First-principles data

- SnSi₂As₄ (P4̄2m, No. 111), neutral As-on-Sn antisite defect (As_Sn), 28-atom simulation cell: HSE06 calculated HOMO-LUMO energy gap ΔEHL 0.000 eV
- SrNiGa₃ (I4mm, No. 107), (100) surface, 8.5 Å slab: PET-OMat-S (machine-learned potential) surface energy 0.79 J/m2
- Y₂ZrInO (P4/mmm, No. 123), neutral Zr-on-Y antisite defect (Zr_Y), 30-atom simulation cell: OFR2 average DOS within approximately ±0.4 eV of the Fermi level 0.726 states/eV per atom
- Zr₂IrNi₃Si₄ (P4̄m2, No. 115), substitutional Ta on the Zr site (Ta_Zr), sublattice concentration 1/8: vdW-DF-cx (remark: doubtful: it includes the strain energy of another functional's geometry) substitution energy 1.92 eV
- TaNb7 (I4/mmm), neutral Nb-on-Ta antisite, 32-atom cell, Ta-rich: PBEsol energy of formation -0.01 eV
- Ca₄Po₃Te (Pm3̄m, No. 221): HSE06 formation enthalpy -1.65 eV atom⁻¹
- Ti₂Pd₂In (P4/mbm, No. 127), (100) surface, 11.0 Å slab: LDA average DOS within approximately ±0.2 eV of the Fermi level 1.250 states/eV per atom
- In₇NP₃As₃ (Imm2, No. 44), substitutional Si on the In site (Si_In) (site 7 of 7), sublattice concentration 1/14: r²SCAN substitution energy 1.00 eV